{"formula": "trigonal Sn5S7", "sg": "P-3m1, No. 164", "case": "biaxially strained by +1.6% in the (0001) plane, cell otherwise fixed", "xc": "rev-vdW-DF2", "density of electronic states g(E) within roughly 0.4 eV on either side of the Fermi level [states/eV per atom]": 0.430, "half-trace of the in-plane stress tensor (compression negative) [GPa]": 1.584}
{"formula": "Ga6AlAsSb6", "sg": "R3m", "case": "at 4 GPa", "xc": "OFR2", "calculated energy band gap [eV]": 0.00}
{"formula": "cubic TiV15", "sg": "Pm-3m, No. 221", "xc": "r²SCAN", "ρ_calc [g/cm^3]": 6.249, "mean NN distance [Å]": 2.574, "cell length a [Å]": 5.998, "mean V-site bond distance (CN = 8) [Å]": 2.594}
{"formula": "LaMnPtGe2", "sg": "I-4m2", "case": "-2% biaxial strain in the (001) plane", "xc": "PBEsol", "calculated energy band gap [eV]": 0.00}
{"formula": "BaCu4P2", "sg": "R-3m", "case": "-2% biaxial strain in the (0001) plane", "xc": "PBEsol", "volume per atom [Å³/atom]": 15.7}
{"formula": "hexagonal SrAuP", "sg": "P-6m2, No. 187", "xc": "HSE06", "calculated energy band gap [eV]": 0.00}
{"formula": "rhombohedral ZnS2C2O6F6", "sg": "R-3, No. 148", "xc": "HSE06+D3(BJ)", "calculated direct band gap [eV]": 8.331}
{"formula": "K3Zn2F7", "sg": "I4/mmm", "xc": "LDA (VWN)", "calculated direct band gap [eV]": 5.337}
{"formula": "monoclinic Cu2HgSnSTe3", "sg": "Cm, No. 8", "xc": "HSE06", "remark": "doubtful", "calculated direct band gap [eV]": 0.417}
{"formula": "trigonal Zr2TiS2Se4", "sg": "P-3m1, No. 164", "xc": "rev-vdW-DF2", "volume per atom [Å³/atom]": 22.9}
{"formula": "BeHg2Te2Se", "sg": "Cm", "xc": "PBEsol", "formation energy per atom [eV/atom]": -0.16}
{"formula": "tetragonal AgCu3Ga3", "sg": "I4mm, No. 107", "xc": "PBEsol", "density of electronic states g(E) within roughly 0.2 eV on either side of the Fermi level [states/eV per atom]": 0.277}
{"formula": "Tl3Ga5C6", "sg": "Pm", "xc": "PET-MAD-S 1.6 (machine-learned potential)", "formation energy per atom [eV/atom]": 0.96}
{"formula": "monoclinic Y2InGaAl3N7", "sg": "Cm, No. 8", "xc": "LAK", "remark": "doubtful: it includes the strain energy of another functional's geometry", "formation energy per atom [eV/atom]": -1.12}
{"formula": "hexagonal NTe", "sg": "P-6m2, No. 187", "xc": "RPA@r²SCAN", "formation energy per atom [eV/atom]": 1.61}
{"formula": "MgCdZn4O6", "sg": "P3", "case": "+3% biaxial strain in the (0001) plane, other dimensions held", "xc": "HSE06", "calculated energy band gap [eV]": 2.44}